Formula & Symmetry & Case & Functional & Remark & Result \\
\hline
Sb-doped MgZnO$_2$ (Pmc2₁), 6.25% Sb_Mg, 1.3×10²¹ cm⁻³ & - & chemically ordered alloy, neutral supercell dopants, host r2SCAN lattice constants, m site symmetry, SOC neglected & TASK on r2SCAN geometries & not checked against measurements; another form is close in energy, and other methods may prefer it; one dopant per cell can't show mixed charge states & no. of mobile electrons per dopant atom 1 \\
β-Si$_3$N$_4$(0001) substrate with reactive-site densities of 6.0 NH$_2$/nm² and 6.0 NH/nm² & - & reaction N-Zr(NEtMe)3* + NH3 → N-Zr(NH2)(NEtMe)2* + HNEtMe (co-reactant's ligand exchange; following N-H* + Zr(NEtMe)4 → N-Zr(NEtMe)3* + HNEtMe; the grafted Zr is bonded to one NH and one NH2 of the surface), 1.50 nm² simulation cell & transition-state theory on rev-vdW-DF2//r2SCAN+rVV10 & r2SCAN+rVV10 missed its lab check on barriers & log10(k/s⁻¹) from the adsorbed state at 300 °C 6.4; log10(k/s⁻¹) from the adsorbed state at 400 °C 7.4 \\
the reaction AlH(CH3)2Cl* → Al(CH3)2Cl* + H* on Al/Cu-terminated θ-CuAl2(101) & - & - & harmonic transition-state theory on optB88-vdW//rev-vdW-DF2 & the same calculation in rev-vdW-DF2 missed its lab check on barriers; no saddle was found on the path & log10 of the reverse rate constant in s⁻¹ at 300 °C, per site at unit coverages 9.0 \\
HfH(NH)Cl(ads) → HfH(NH)(ads) + Cl(ads) on HfN(100) with mixed Hf/N termination & - & - & rev-vdW-DF2 & - & Hf-Cl bond length in the transition state (breaking bond) 3.49 Å; TS imaginary mode frequency with a frozen slab (absolute value) 67 cm^-1; transition-state net Bader charge of the adsorbate -1.14 e; zero-point energy correction to the forward activation energy -0.04 eV \\
aluminium & Fm-3m & random substitution of aluminum by tungsten, defect-to-lattice-site ratio 12.0:100, frozen ions, orientationally averaged & LDA + Kubo-Greenwood on PBEsol geometries & - & ρ$_{res}$ 86.8 μΩ·cm; residual electrical resistivity normalized by defect concentration 7.2 μΩ cm per % of sites \\
Si2H6 adsorbed on Si-terminated NbSi2(10-12) precovered with 6.5 Br per nm² & - & 1.53 nm² cell & rev-vdW-DF2 & this method missed its lab check on clean surfaces; the surface itself rearranges; an adsorbed state may be short-lived; it may split as it lands; it binds differently on the clean surface & coverage-induced change in adsorption energy from the clean surface (positive if weaker) 0.64 eV \\
SiO$_2$ on (1-100)-oriented SiC (4H polytype) & - & C atom (bonded to 1 C at 1.29 Å and 2 Si at 1.84 to 1.86 Å; bonded to the added C; 0.7 Å into the amorphous SiO2 from the interface) at interstitial C (charge +2; 1.6 Å into the amorphous SiO2 from the interface) in a stack & HSE06 ΔSCF & atoms' shifts narrowly missed their lab check; one small model of the interface; includes a wider rearrangement of the stack; atoms move off their sites; includes this model's interface dipole & C 1s core-level shift (CLS) referenced to the average binding energy inside the 4H-SiC with the defect absent 1.57 eV \\
loss of one H atom from adsorbed HCOOH to the Ir(111) surface, leaving COOH* and H*, at a CO precoverage of 7.8 per nm² & - & periodic surface cell of 1.03 square nanometres & optB88-vdW//rev-vdW-DF2 & not checked against measurements; the layer rearranges into a higher form than its reference, and a lower one may exist & energy of reaction with all species adsorbed separately -0.23 eV \\